{"compound": "ordered PtSe1.5Te0.5", "space_group": "Pm", "system": "bromine on the tellurium site (BrTe), site fraction 1/4", "method": "HSE06+D3(BJ)", "density of states within about 0.4 eV of the Fermi level [states/eV per atom]": 0.261}
{"compound": "La4Zn2O", "space_group": "I4/mmm", "method": "MACE-MPA-0 (machine-learned potential)", "elastic constant C44 [GPa]": 19.34, "Poisson's ratio (Hill average)": 0.320, "longitudinal speed of sound in a polycrystal [km/s]": 3.778, "transverse speed of sound in a polycrystal [km/s]": 1.945, "elastic Debye temperature [K]": 216.6}